compound, system, theory, remark, log10 of the uptake rate on Cu(111) over that on SiO2 (150 °C)
bare Cu(111) versus amorphous SiO2 with 4.1 OH per nm², "initial uptake of (cyclopentadienyl)tris(dimethylamido)hafnium after the inhibitor acetic acid (100 Pa; a full layer wherever it stays), precursor at 10 Pa", transition-state theory on rev-vdW-DF2//r2SCAN+rVV10 (no better than guessing on published processes), "this method missed its lab check on sticking probabilities; first steps on ideal surfaces, not a film's selectivity; one patch of a glass that a learned potential made; the slab has a lower form; this approach missed its lab check on selectivity; uptake on Cu(111) is rough; uptake on SiO2 may be too low", -16.8